Simulation summary

Crystal & Space group & System & Method & Remark & Result \\
\hline
C46H26Br6N8O12 & P-1 & at 3 GPa & r²SCAN+D3(BJ) & doubtful: the cell isn't fully relaxed; without LO-TO splitting & highest-frequency Γ mode without LO–TO splitting 3394 cm^-1 \\
SbAlF6 & R-3 & - & r2SCAN & - & density 4.092 g/cc; avg. NN distance r$_{NN}$ 1.860 Å; lattice parameter a 5.139 Å; average distance from the Sb site to its 6 nearest neighbors 2.204 Å \\
Cu1 Ni1 O2 & C2/m, No. 12 & ++− spin pattern & HSE06 & - & max. atomic spin moment m$_s$ 1.692 Bohr magnetons \\
Al2 Nb1 Rh2 W1 & Imm2, No. 44 & - & r2SCAN & - & ΔH$_f$ -0.5 eV/atom \\
B2 Fe2 Mg1 & I4/mmm, No. 139 & - & TM & not the ground state & D(E) averaged from about 0.2 eV below to about 0.2 eV above E$_F$ 0.373 states/eV per atom; spin polarization near E$_F$ -16.70 %; max. atomic spin moment m$_s$ 1.359 Bohr magnetons \\
Be6CdHgTe8 & F-43m & - & SCAN & - & electron band mass 0.13 mₑ \\
Al2 Se3 & Imm2, No. 44 & - & WC & - & hole effective mass (harmonic mean over directions) 0.896 mₑ \\
S5 Te3 V2 W2 & P3m1, No. 156 & cell parameters taken from W$_2$Mo$_2$S$_5$Te$_3$ & HSE06+D3(BJ) & - & magnetic moment 0.2 Bohr magnetons per atom \\
H9 Li2 Mg1 Ni3 & P-3m1, No. 164 & -3% isotropic strain within the (0001) plane & r2SCAN & - & D(E) averaged from about 0.4 eV below to about 0.4 eV above E$_F$ 0.128 states/eV per atom; strain energy E$_s$ 7.523 meV atom⁻¹; ⟨σ$_∥$⟩ (tension positive) -6.009 GPa \\
Bi2 Ca1 O6 & P-31m, No. 162 & -1% isotropic strain within the (10-10) plane & PBEsol & - & strain energy E$_s$ 1.448 meV atom⁻¹; ⟨σ$_∥$⟩ (tension positive) -1.321 GPa \\
Fe1 Ga2 Hf2 & P4/mbm, No. 127 & - & optB88-vdW & - & magnetic moment 0.2 Bohr magnetons per atom \\
Cd3 Mg2 S4 Se1 & Imm2, No. 44 & - & PET-MAD-S 1.6 (machine-learned potential) & - & mean atomic volume 20 Å³/atom \\